Calculated properties

When tetragonal Hg6Ac [P4/mmm, #123] is calculated with r2SCAN, the formation energy is -0.3 eV per atom. We ran r2SCAN on cubic PdMn5S8 [F-43m, #216] and found that its formation energy is -0.8 eV per atom. When Na3AlAs2 [Ibam] is calculated with HSEsol, the formation energy is -0.6 eV per atom. When monoclinic YKGe2O6 [C2/c, #15] is calculated with HSE06, the formation energy is -2.3 eV per atom. We ran HSE06 on monoclinic TaNdO4 [P21/c, #14] and found that its formation energy is -3.3 eV per atom. When monoclinic SnHgCu2Te3S [Cm, #8] is calculated with r2SCAN+rVV10, the formation energy is -0.2 eV per atom. When cubic Al2Sc6O [Fm-3m, #225] is calculated with r2SCAN, the formation energy is -1.0 eV per atom. When monoclinic Pd3Te4 [C2/m, #12] is calculated with r2SCAN+rVV10, the formation energy is -0.3 eV per atom. We ran r2SCAN0 on orthorhombic Zn2CuF5 [Cmcm, #63] and found that its formation energy is -2.3 eV per atom. When tetragonal Ag2Y3 [P4/mbm, #127] (treated as non-magnetic) is calculated with r2SCAN+rVV10, the formation energy is -0.2 eV per atom. When Ti6C2N [P42/mnm] is calculated with r2SCAN, the formation energy is -1.0 eV per atom. We ran r2SCAN+rVV10 on rhombohedral AlCuP2S6 [R3, #146] and found that its formation energy is -0.5 eV per atom. We ran r2SCAN on orthorhombic Ni4Sc3Ge4 [Immm, #71] and found that its formation energy is -0.8 eV per atom. We ran r2SCANh on hexagonal ScGdO3 [P63cm, #185] and found that its formation energy is -3.8 eV per atom. We ran r2SCAN on tetragonal Ga2ZnS4 [P-42m, #111] and found that its formation energy is -0.9 eV per atom. We ran HSEsol on rhombohedral ErCsS2 [R-3m, #166] and found that its formation energy is -2.1 eV per atom. We ran r2SCAN on tetragonal PtLaGe [I41md, #109] and found that its formation energy is -1.2 eV per atom. We ran r2SCAN+rVV10 on Ga2TiO5 [Cmcm] and found that its formation energy is -2.6 eV per atom. We ran r2SCAN on rhombohedral Pb4AuPt2 [R-3m, #166] and found that its formation energy is -0.2 eV per atom. When Na2Pt(OH)6 [R-3] is calculated with r2SCAN+rVV10, the formation energy is -1.2 eV per atom. When orthorhombic Nd3NTe3 [Pnma, #62] is calculated with HSE06, the formation energy is -1.7 eV per atom. We ran rev-vdW-DF2 on rhombohedral Cu2Ba2Na3 [R-3m, #166] and found that its formation energy is 0.0 eV per atom. When orthorhombic GaDy3O6 [Cmc21, #36] is calculated with r2SCAN, the formation energy is -3.5 eV per atom. We ran r2SCAN on rhombohedral Cd2Li2O3 [R-3m, #166] and found that its formation energy is -1.6 eV per atom.